Computed values

compound	symmetry	theory	calculated energy gap [eV]
Ba4GeSI2	P2/m	hybrid DFT (HSE06)	0.31